When Ta self-diffusion in bulk bcc Ta is calculated with PBEsol (remark: the same calculation in r2SCAN missed its lab check), the energy required to form a Ta vacancy is 3.09 eV and the E^f_SIA (Ta) is 5.14 eV.